DFT results

Task: estimate the BEEF-vdW result for Ti5Hf3C2N4 (P1, #1) (remark: doubtful: it includes the strain energy of another functional's geometry).
Answer: ΔE_mix vs. P1 Hf4CN2 and P1 Ti4CN2 20.45 meV per atom